Computed values

We ran transition-state theory on rev-vdW-DF2//r2SCAN+rVV10 on the etch step (*O)2SiF2 + H2O(g) → (*O)SiF2(OH) + *OH (H2O breaking the Si-O back bond; once the site has reacted with 1 HF) on α-quartz SiO2(10-10) with 7.6 vicinal silanols per nm² (1.31 nm² cell) (remark: r2SCAN+rVV10 missed its lab check on barriers; a higher saddle may lie on the way) and found that its log10(r/s⁻¹) for barrier crossing per vacant site from the gas at 1 Torr and 25 °C is -7.0, its log10(r/s⁻¹) for barrier crossing per vacant site from the gas at 1 Torr and 250 °C is -3.4, its log10(r/s⁻¹) for barrier crossing per vacant site from the gas at 1 Torr and 600 °C is -1.4, its log10 of the elementary-step rate constant in s⁻¹ from the adsorbed state at T = 25 °C is -6.9, its log10 of the elementary-step rate constant in s⁻¹ from the adsorbed state at T = 250 °C is 1.1 and its log10 of the elementary-step rate constant in s⁻¹ from the adsorbed state at T = 600 °C is 5.3.

We ran transition-state theory on RPBE//r2SCAN+rVV10 on the reaction GeCl4(g) + H* → GeCl3* + HCl(g) (exchange with a surface group; the two bonds swap partners) at a surface Ge atom on H-terminated Ge(110) (cell cross-section 1.36 nm² parallel to the surface) (remark: not checked against measurements) and found that its log10(rate/s⁻¹) per free site from the gas at 1 Torr, 300 °C is -20.2, its log10(rate/s⁻¹) per free site from the gas at 1 Torr, 400 °C is -16.7 and its log10(rate/s⁻¹) per free site from the gas at 1 Torr, 500 °C is -14.1.

When the etch step Cl2(g) → Cl (on the site's neighbour Si) + Cl (on the site's own Si), with the surface's Si-Si parted (the first reaction of Cl2 near the Si-Si back bond of (*Si)(*SiH)2SiH) on Si(110), with one H on each top Si atom (1.25 nm² cell) is calculated with transition-state theory on RPBE//r2SCAN+rVV10 (remark: r2SCAN+rVV10 missed its lab check on barriers; another bond may react more easily), the log10(r/s⁻¹) for barrier crossing per vacant site from the gas at 1 Torr and 25 °C is -9.4, the log10(r/s⁻¹) for barrier crossing per vacant site from the gas at 1 Torr and 250 °C is -4.1 and the log10(r/s⁻¹) for barrier crossing per vacant site from the gas at 1 Torr and 600 °C is -1.2.